{"formula": "defective WZ Ga0.75Sc0.25N ([V_cation] = 4.17% of cation sites, [V_N] = 4.17% of N sites, mutually compensating)", "case": "unstressed, one Ga34Sc12N46 SQS, uniform polarity inversion across the flat-layer hexagonal state", "xc": "PBEsol", "remark": "includes an atom's hop to another site", "switched charge density along c divided by two (Ps) [μC/cm²]": 120.9}